Computed values

Task: estimate the DFT-PBEsol result for Pd3Nb2Se8 (Pbam, #55) (under 3 GPa).
Answer: hole effective mass (harmonic mean over directions) 0.586 m0

Q: What does DFT-PBE give for LaScSi2O7 (C2, #5) (under 12 GPa)?
A: The hole effective mass (harmonic mean over directions) is 1.439 m0.

Task: estimate the mBJ result for Y3Si6N11 (P4bm, #100) (ε_[001] = -2%, uniaxial).
Answer: hole effective mass (harmonic mean over directions) 1.764 m0

Q: What does r2SCAN+rVV10 give for TiSiC2 (P3m1, #156) (biaxial ε∥ = +1.5%, (0001) plane)?
A: The hole effective mass (harmonic mean over directions) is 0.361 m0, the E(ε) − E(0) is 4.977 meV/atom and the ⟨σ∥⟩ (tension positive) is 4.708 GPa.

Task: estimate the DFT-PBEsol result for lead zirconate titanate 50/50 (Pmm2, #25) (biaxial ε∥ = -1.6%, (001) plane) (remark: doubtful).
Answer: hole effective mass (harmonic mean over directions) 0.498 m0

Task: estimate the GFN1-xTB (tight binding) result for WMoSSe3 (P3m1, #156) (ε_[11-20] = -1%, uniaxial).
Answer: hole effective mass (harmonic mean over directions) 0.723 m0, E(ε) − E(0) 0.929 meV/atom and uniaxial stress (tension positive) -1.607 GPa

Q: What does DFT-PBEsol give for ordered Ge1.5Si1.5N4 (Pm, #6) (ε_[001] = -2%, uniaxial)?
A: The hole effective mass (harmonic mean over directions) is 1.234 m0, the E(ε) − E(0) is 3.536 meV/atom and the uniaxial stress (tension positive) is -4.763 GPa.

Task: estimate the DFT-PBEsol result for Ga5P2As2Sb (Cm, #8) (biaxial ε∥ = -1%, (001) plane) (remark: doubtful).
Answer: hole effective mass (harmonic mean over directions) 0.112 m0

Q: What does PBE+U give for BaSnTi2O6 (P4/mmm) (remark: doubtful)?
A: The hole effective mass (harmonic mean over directions) is 0.837 m0.

Q: What does DFT-PBEsol give for NaH2AlCO5 (Imma, #74) (ε_[001] = +2%, uniaxial) (remark: doubtful)?
A: The hole effective mass (harmonic mean over directions) is 5.234 m0.

Q: What does DFT-PBE give for MgCdGe2O6 (Pmn21, #31) (keeping the MgCdSn2O6 lattice)?
A: The hole effective mass (harmonic mean over directions) is 1.816 m0.

Q: What does WC give for Y2NBr3 (Ibam, #72) (under 3 GPa)?
A: The hole effective mass (harmonic mean over directions) is 0.608 m0.

Q: What does PBE+D3(BJ) give for ordered Hf0.5Ti0.5Cl4 (P2, #3) (remark: doubtful)?
A: The hole effective mass (harmonic mean over directions) is 2.013 m0.

Task: estimate the RPBE result for rhodium(III) fluoride (R-3c, #167).
Answer: hole effective mass (harmonic mean over directions) 2.913 m0

Task: estimate the DFT-PBE result for a sheet of Ge2SSe (+2.4% biaxial strain in its plane).
Answer: hole effective mass (harmonic mean over directions) 0.506 m0, E(ε) − E(0) 6.475 meV/atom and avg. in-plane σ2D (tension > 0) 0.977 N/m

Task: estimate the revTPSS result for ScY2AlN4 (P-42m, #111).
Answer: hole effective mass (harmonic mean over directions) 1.335 m0

Q: What does PBE+D3(BJ) give for CuInBr4 (P2/m, #10) (remark: doubtful)?
A: The hole effective mass (harmonic mean over directions) is 2.635 m0.

Q: What does AM05 give for KScHf2O6 (Amm2, #38) (under 5 GPa)?
A: The hole effective mass (harmonic mean over directions) is 1.721 m0.

Task: estimate the PBE+D3(BJ) result for ordered AlP0.4As0.6 (R3m, #160) (under biaxial strain of +1% in the (0001) plane, other dimensions fixed).
Answer: hole effective mass (harmonic mean over directions) 0.284 m0, E(ε) − E(0) 2.593 meV/atom and ⟨σ∥⟩ (tension positive) 1.862 GPa

Q: What does DFT-PBE give for LiMg6InO8 (P4/mmm) (on the lattice of LiMg6GaO8) (remark: doubtful)?
A: The hole effective mass (harmonic mean over directions) is 1.516 m0.

Q: What does DFT-r2SCAN give for tetragonal Ruddlesden-Popper Sr3Hf2O7 (I4/mmm, #139) (biaxial ε∥ = -0.8%, (001) plane)?
A: The hole effective mass (harmonic mean over directions) is 1.437 m0, the E(ε) − E(0) is 1.976 meV/atom and the ⟨σ∥⟩ (tension positive) is -2.747 GPa.

Task: estimate the DFT-PBE result for PX-phase lead(II) titanate.
Answer: hole effective mass (harmonic mean over directions) 1.215 m0

Q: What does DFT-PBEsol give for NaBiO2 (P4mm, #99) (remark: doubtful)?
A: The hole effective mass (harmonic mean over directions) is 1.614 m0.

Q: What does DFT-PBE give for Pb2TiSnO6 (P4/mmm, #123) (remark: doubtful)?
A: The hole effective mass (harmonic mean over directions) is 1.449 m0.

Q: What does PBE+D3(BJ) give for YSbI6 (R3, #146)?
A: The hole effective mass (harmonic mean over directions) is 1.173 m0.

Q: What does DFT-r2SCAN give for Cu2CdSnO4 (C2/m, #12) (remark: doubtful)?
A: The hole effective mass (harmonic mean over directions) is 2.674 m0.

Task: estimate the GFN1-xTB (tight binding) result for ordered Ge0.5Si2.5N4 (Pm, #6).
Answer: hole effective mass (harmonic mean over directions) 1.849 m0

Task: estimate the DFT-PBEsol result for Y2TaNbO8 (C2, #5) (under uniaxial strain of +1.5% in the [001] direction, other dimensions fixed).
Answer: hole effective mass (harmonic mean over directions) 1.722 m0, E(ε) − E(0) 2.637 meV/atom and uniaxial stress (tension positive) 4.598 GPa

Q: What does DFT-r2SCAN give for ordered Hf0.25Zr0.75S2 (P-4m2, #115)?
A: The hole effective mass (harmonic mean over directions) is 0.426 m0.

Q: What does DFT-PBEsol give for Hf2ZrTiSe8 (P-42m) (remark: doubtful: the gap is so narrow that the bands may be inverted)?
A: The hole effective mass (harmonic mean over directions) is 0.145 m0.

Task: estimate the DFT-PBE result for RbKCa2F6 (Fm-3m, #225) (under uniaxial strain of +3% in the [001] direction, other dimensions fixed) (remark: doubtful).
Answer: hole effective mass (harmonic mean over directions) 3.939 m0

Task: estimate the MS2 result for Tl2CdSnTe4 (I-42m, #121) (ε_[110] = +1.5%, uniaxial).
Answer: hole effective mass (harmonic mean over directions) 0.456 m0